Computed values

1. YSi (Cmcm), site-exchange disorder, long-range order parameter S = 0.75, with 1 fully ordered and 0 fully disordered, static lattice, directionally averaged: r2SCAN + Kubo-Greenwood on PBEsol geometries (remark: not checked against measurements; the lattice partly rebuilt itself on relaxing; a cell changed shape, which a film might not allow) ρ$_{0}$ 235 uOhm cm
2. amorphous InZnO_x (In/Zn = 5/1), O atom (bonded to 4 In; 2.86 Å from the defect) at an O vacancy (charge +2; the missing O was bonded to 2 In and 1 Zn; nearest metals Zn at 2.3 Å, In at 2.5 Å, In at 2.9 Å, Zn at 3.2 Å and In at 3.2 Å): HSE06 on r2SCAN geometries (remark: such values missed their lab check; a learned potential made the glass) ¹⁷O quadrupolar coupling constant C_Q 4.40 MHz
3. α-cristobalite SiO$_{2}$ (101) with silanol number α$_{OH}$ = 4.9 nm⁻² (single silanols), O atom (in Cl3HMoO2; bonded to H, O and Mo; donating an H bond to O) of the adsorbed product of the step O-MoCl4* + H2O2 → O-MoCl3(OOH)* + HCl (earlier: MoCl5 binds at O-H and loses Cl as HCl), at a coverage of 0.61/nm²: r2SCAN ΔSCF on r2SCAN+rVV10 geometries (remark: its lab check passed, but had no case like this; the product may have lower forms) initial-state part of BE(O 1s) − BE(substrate O 1s) 2.99 eV
4. gaseous SiH(NHtBu), name: (tert-butylamido)hydridosilicon: G0W0@ωB97X-D3(BJ)//ωB97X-D3(BJ) ionisation energy of occupied level 1, counted from the highest, degenerate levels grouped 8.6 eV, ionisation energy of occupied level 2, counted from the highest, degenerate levels grouped 9.9 eV, ionisation energy of occupied level 3, counted from the highest, degenerate levels grouped 11.8 eV, ionisation energy of occupied level 4, counted from the highest, degenerate levels grouped 12.4 eV, ionisation energy of occupied level 5, counted from the highest, degenerate levels grouped 13.5 eV, ionisation energy of occupied level 6, counted from the highest, degenerate levels grouped 14.2 eV
5. reaction SiH2Cl2* → SiH2Cl* + Cl* on Si-terminated IrSi(011) (axes b < a < c) precovered with 2.5 CH2CHCH2 per nm², lateral cell area: 1.57 nm²: harmonic transition-state theory on RPBE//rev-vdW-DF2 (remark: DFT didn't follow the whole path; the reactant is unbound in this method, so this means little) lg(k$_{fwd}$/s⁻¹) at 200 °C -1.0, lg(k$_{fwd}$/s⁻¹) at 300 °C 1.2, lg(k$_{fwd}$/s⁻¹) at 400 °C 2.6
6. fully H-passivated 4H-SiC(000$\bar{1}$) surface, with one H bonded to every outermost C atom, etch step (*Si)3CH + Cl(g) → (*Si)3C• + HCl(g) (Cl• taking H), A = 0.98 nm² per surface cell: HSE06-D3(BJ)//r2SCAN+rVV10 (remark: not checked against measurements; its electronic state is in doubt; on the hexagonally stacked one of this polytype's two terraces; the gas has taken charge in one state, which semilocal DFT tends to put too low; without the halogen atom's spin-orbit coupling) adsorption energy before reaction (negative if bound) -0.79 eV
7. a free-standing (100) film of 8 cation layers cut from rock salt (Fm-3m) MgO, 2×2 cell, with 4 HF taken up on each face per 35 Å² cell: one-shot HSE06 on r2SCAN+rVV10 orbitals and geometries (remark: not checked against measurements; sensitive to the arrangement of H) shift in bulk-based ionization potential from the bare-slab value (averaged over both surfaces) 0.02 eV
8. 2H-WSe$_{2}$ (P6$_{3}$/mmc), (H$_\text{i}$–O$_\text{Se}$) defect complex, 2H polytype, at the measured lattice, charge 0, C3v symmetry, local vibrational mode: the 3rd highest of 4: r2SCAN meta-GGA (remark: a nearby empty level may soften the modes too much) H→D isotope shift of the defect's harmonic vibrational frequency -11.8 cm⁻¹, H/D wavenumber ratio in the harmonic approximation on deuteration of the defect 1.028, isotopic shift in harmonic frequency when the defect's ¹⁶O is replaced by ¹⁸O -21.6 cm⁻¹
9. Pd substituting for one Ni atom at a depth of 4.3 Å in Al-terminated NiAl(100): BEEF-vdW on rescaled rev-vdW-DF2 geometries (remark: the same calculation in rev-vdW-DF2 missed its lab check on pure metals; the clean slab may be magnetic) reaction energy for substituting Pd for Ni, consuming solid Pd and forming ferromagnetic solid Ni -0.11 eV
10. amorphous GaZnO_x (Ga/Zn = 1/1), O atom (bonded to 2 Ga and 1 Zn; 3.12 Å from the defect) at an O vacancy with one H 2.2 Å away (charge -1; as H on metal; the missing O was bonded to 1 Ga and 3 Zn; the metals nearest to the vacant site are Ga at 1.5 Å, Zn at 1.7 Å, Zn at 1.8 Å, Zn at 2.0 Å and Ga at 3.3 Å): HSE06 on r2SCAN geometries (remark: such values missed their lab check; a learned potential made the glass; metals trap two of the electrons) ¹⁷O quadrupolar coupling constant C_Q 6.27 MHz
11. cubic diamond (C), (C$_\text{i}$–Ge$_\text{C}$) defect complex, charge -1, spin 1/2, about Cs symmetry, nucleus: Ge with 5 C at 1.80 to 2.08 Å, part of the defect, 2.43 Å from the atom with the most spin: HSE06 hybrid DFT (remark: the isotropic part lacks core polarization) germanium-73 hyperfine tensor eigenvalue closest to zero -1.04 MHz, ⁷³Ge principal hyperfine coupling constant of intermediate magnitude -1.09 MHz, principal ⁷³Ge HFCC of greatest magnitude -1.55 MHz
12. amorphous 3:1:1 indium-gallium-zinc oxide, O atom (bonded to 3 In and 1 Ga; 3.30 Å from the defect) at an O vacancy (charge +2; the missing O was bonded to 2 In and 1 Ga; nearest metals Ga at 2.1 Å, In at 2.2 Å, In at 2.3 Å, In at 3.1 Å and Zn at 3.4 Å): r2SCAN meta-GGA (remark: such values missed their lab check; a learned potential made the glass) ¹⁷O quadrupolar coupling constant C_Q 2.88 MHz, quadrupolar asymmetry 0.46
13. Si(100)(2×1)-F, one F atop each dimer atom, etch step (*O)(*Si)(*SiF)SiF + F(g) → (*O)(*Si)SiF2 + *SiF• (F• breaking the Si-Si dimer bond; O inserted in one of its back bonds), A = 1.18 nm² per surface cell: ωB97M-V//r2SCAN+rVV10 with a CCSD(T) cluster correction (remark: not checked against measurements) energy change from the separated reactants to the product -4.28 eV
14. bare Mo(110), band of the antisymmetric C-H stretch of CH3 bonded to Ga and Mo (one mode per cell) at the reacting site after the step GaMe3 → GaMe2* + Me*, 1.1 nm² cell: r2SCAN+rVV10 (remark: such values missed their lab check in r2SCAN+rVV10; the product may have lower forms) harmonic normal-mode frequency 3102 cm⁻¹, anharmonic frequency (Morse estimate) 2971 cm⁻¹, harmonic frequency with H replaced by D 2299 cm⁻¹
15. GaF$_{3}$(01$\bar{1}$2) with one added GaF$_{3}$ unit, reaction Ga* + 3 F* + Ga(NMe2)3(g) → GaF2(NMe2)(g) + GaF(NMe2)2(g) at the added Ga atom (originally bonded to 6 F), A = 2.01 nm² per surface cell: HSE06-D3(BJ)//r2SCAN+rVV10 (remark: r2SCAN+rVV10 missed its lab check on which materials etch) energy of the overall reaction per atom removed 1.99 eV
16. Y$_{2}$O$_{3}$ (amorphous), one N2 molecule, at one cell's bottleneck, in a ring of 4 Y and 4 O atoms, centred 1.91 Å from the nearest atom of the undisturbed glass, closest contact N to O 2.32 Å, at the transition state: r2SCAN+rVV10 (remark: a learned potential made the glass) guest harm. vib. freq. (highest, glass fixed) 2280 cm⁻¹, rigid-host harmonic frequency ω of guest mode 2 (in descending order of frequency) 370 cm⁻¹, rigid-host harmonic frequency ω of guest mode 3 (in descending order of frequency) 350 cm⁻¹, harmonic wavenumber ν̃ of the 4th highest guest mode in a rigid glass matrix 270 cm⁻¹, harmonic wavenumber ν̃ of the 5th highest guest mode in a rigid glass matrix 180 cm⁻¹